Simulation summary

* P4/nmm AgLaOS(001) on P21/c Ca3WO6(001): r2SCAN+rVV10 with HSE06 band edges ΔE<sub>v</sub> (AgLaOS relative to Ca<sub>3</sub>WO<sub>6</sub>) 2.24 eV, ΔE<sub>c</sub> (AgLaOS relative to Ca<sub>3</sub>WO<sub>6</sub>) 0.0153 eV
* tetragonal GeO<sub>2</sub>(110)/AuBr(001) heterojunction, fit 2: r2SCAN+rVV10 with HSE06 band edges ΔE<sub>v</sub> (GeO<sub>2</sub> relative to AuBr) -3.28 eV, ΔE<sub>c</sub> (GeO<sub>2</sub> relative to AuBr) -2.03 eV
* LuN(100)/Sc<sub>2</sub>O<sub>3</sub>(100) heterojunction: r2SCAN+rVV10 with HSE06 band edges ΔE<sub>v</sub> (LuN relative to Sc<sub>2</sub>O<sub>3</sub>) 2.87 eV, ΔE<sub>c</sub> (LuN relative to Sc<sub>2</sub>O<sub>3</sub>) -1.75 eV
* YNbO<sub>4</sub>(010)/triclinic HfZrO<sub>4</sub>(001) [baddeleyite (001)] heterojunction: r2SCAN+rVV10 with HSE06 band edges ΔE<sub>v</sub> (YNbO<sub>4</sub> relative to HfZrO<sub>4</sub>) -0.392 eV, ΔE<sub>c</sub> (YNbO<sub>4</sub> relative to HfZrO<sub>4</sub>) -0.577 eV